r²SCAN run on SrMg₂Au₄Al [R3̄m], neutral Mg vacancy (V(Mg)), supercell of 32 atoms finished: average displacement of first-nearest-neighbor atoms away from the defect site = -0.112 Å, maximum host-atom displacement = 0.398 Å
r²SCAN run on LaAuCu₄ [F4̄3m], neutral antisite Cu on the Au sublattice (Cu(Au)), supercell of 24 atoms finished: average displacement of first-nearest-neighbor atoms away from the defect site = -0.021 Å, maximum host-atom displacement = 0.022 Å
r²SCAN run on Nb2RhAu2 [Immm], neutral Nb-on-Rh antisite, 35-atom cell finished: average displacement of first-nearest-neighbor atoms away from the defect site = 0.056 Å, maximum host-atom displacement = 0.074 Å
r²SCAN run on SrNb₇O₉ [P4/mmm], neutral Nb vacancy (V(Nb)) (site 1 of 3), supercell of 34 atoms finished: average displacement of first-nearest-neighbor atoms away from the defect site = 0.036 Å, maximum host-atom displacement = 0.086 Å